the reaction MoF* → Mo* + F* on Si-terminated tetragonal MoSi2(112) precovered with 12.1 F per nm², 1.24 nm² cell by harmonic transition-state theory on RPBE//rev-vdW-DF2 (remark: the surface itself rearranges; the barrier may be too high, as the path starts above the reactants' lowest state; the layer rearranges into a higher form than its reference, and a lower one may exist; may include a further rebuilding of the surface; may be too fast, as any rise to the separated fragments isn't counted) → log10 of the forward rate constant in s⁻¹ (200 °C) -22.5, log10 of the forward rate constant in s⁻¹ (300 °C) -16.4, log10 of the forward rate constant in s⁻¹ (400 °C) -12.2
Al(CH3)3 + RhCl(PF3)2 → Al(CH3)3Cl + Rh(PF3)2 reaction with all species adsorbed on Al/Rh-terminated RhAl(110) by harmonic transition-state theory on optB88-vdW//rev-vdW-DF2 (remark: the same calculation in rev-vdW-DF2 missed its lab check on barriers; only an estimate, as no saddle converged) → log10 of the forward rate constant in s⁻¹ (200 °C, per site at unit coverages) 9.1, log10 of the forward rate constant in s⁻¹ (300 °C, per site at unit coverages) 9.5, log10 of the forward rate constant in s⁻¹ (400 °C, per site at unit coverages) 9.7
B–H bond scission of BH* to B* + H* over Mo(110) by harmonic transition-state theory on rev-vdW-DF2 (remark: this method missed its lab check on barriers) → log10 of the forward rate constant in s⁻¹ (200 °C) 8.9, log10 of the forward rate constant in s⁻¹ (300 °C) 9.6, log10 of the forward rate constant in s⁻¹ (400 °C) 10.1, log10 of the backward rate constant in s⁻¹ (300 °C, per site at unit coverages) 9.5
the reaction CH3C(CH3)(O)N* → CH3C(CH3)O* + N* on Cu(111) by harmonic transition-state theory on optB88-vdW//rev-vdW-DF2 (remark: the same calculation in rev-vdW-DF2 missed its lab check on barriers) → log10 of the forward rate constant in s⁻¹ (200 °C) 6.7, log10 of the forward rate constant in s⁻¹ (300 °C) 8.0, log10 of the forward rate constant in s⁻¹ (400 °C) 8.9, log10 of the backward rate constant in s⁻¹ (300 °C, per site at unit coverages) 11.7